DFT results

* MgZnSiO4 in Pnma, orthorhombic: HSE06 formation energy from the elements -2.5 eV/atom
* Mg15BeO16 in F-43m: r2SCAN0 formation energy from the elements -2.3 eV/atom
* Sr7Cu16CdSi8Se32 in C2, monoclinic: r2SCANh formation energy from the elements -0.8 eV/atom
* Rb2BrClF8 in Immm, orthorhombic: r2SCAN formation energy from the elements -1.6 eV/atom
* In8ZrRu(BO3)10 in P-1, triclinic: r2SCAN formation energy from the elements -2.3 eV/atom
* Zr15Ni16Sn14Sb2 in Cm, monoclinic: r2SCAN formation energy from the elements -0.7 eV/atom
* Ba5Sb4Te3 in I4/mmm, tetragonal: r2SCAN+rVV10 formation energy from the elements -1.3 eV/atom
* GaAl3O6 in Cm, monoclinic: HSEsol formation energy from the elements -2.9 eV/atom